Computed values

crystal  space group  method  result
RuTa2  #139  BLYP  density of states N(E) averaged over approximately EF ± 0.2 eV 0.953 states/eV per atom; average electron speed at the Fermi level 3.690 10⁵ m/s; ħω_p (directional average) 5.428 eV; unscreened plasma energy in the basal plane 5.810 eV; intraband plasma energy for polarisation parallel to the c axis 4.568 eV; orientation-averaged ρλ product 8.357 10⁻¹⁶ Ω m²
AuRu2Sc3  #65  DFT (PBEsol)  density of states N(E) averaged over approximately EF ± 0.2 eV 0.304 states/eV per atom; GH 68.30 GPa; modulus of elasticity (Hill average) 177.6 GPa; ħω_p (directional average) 4.210 eV; orientation-averaged ρλ product 18.56 10⁻¹⁶ Ω m²; polycrystalline Poisson's ratio ν (Hill average) 0.300